Simulation summary

Task: estimate the PBEsol on r2SCAN+rVV10 geometries result for the 5-cation-layer unsupported (011) slab of polar Pmn2_1 HfO$_2$ (Miller indices referred to the 3.4 × 5.1 × 3.8 Å cell, 1 HF per face per 43 Å² surface cell, face labels follow the polarization of the film as cut) (remark: not checked against measurements; the film left that phase as it relaxed, and what it became depends on the search).
Answer: excess energy per surface area (mean of both faces, relative to the crystal and free HF at 0 K) 0.116 J/m² and energy relative to the bulk monoclinic (P21/c) phase and free HF at 0 K 146.6 meV per cation

Q: What does HSE06 on r2SCAN+rVV10 geometries give for a substrate-free Hf$_{0.5}$Zr$_{0.5}$O$_2$ film with a thickness of 7 cation layers, cut parallel to the (001) plane of the polar Pca21 crystal (bulk P$_s$ along c, interleaved Hf and Zr atomic layers, nothing adsorbed, faces named from the direction of P$_s$ as cut) (remark: not checked against measurements; the film left that phase as it relaxed, and what it became depends on the search)?
A: The excess energy per surface area (mean of both faces, relative to the crystal) is 1.290 J/m², the energy relative to the bulk monoclinic (P21/c) phase is 371.3 meV per cation and the vacuum level at the polarization's positive face minus that at its negative face is 0.08 eV.